When an O atom (bonded to 2 In and 2 Ga at 1.84 to 2.23 Å) in a-InGaZnO (In:Ga:Zn = 2:1:2) (defect-free, quenched sample 6) is calculated with r2SCAN (remark: such values missed their lab check; a learned potential made the glass), the ¹⁷O quadrupole coupling constant (C_Q) is 2.34 MHz and the asymmetry η<sub>Q</sub> of the quadrupole coupling tensor is 0.63.

When an O atom (bonded to 2 In and 2 Zn at 1.97 to 2.24 Å) in amorphous In-Zn-O with In:Zn = 1:1 (defect-free, quenched sample 5) is calculated with HSE06 on r2SCAN geometries (remark: such values missed their lab check; a learned potential made the glass; the sign means little, as η is near 1), the ¹⁷O quadrupole coupling constant (C_Q) is -1.10 MHz.